Computed values

compound; symmetry; system; method; calculated Eg^dir [eV]
Zn3AsCl2I; Pm; on the lattice of Zn3PCl2I; GLLB-SC; 2.213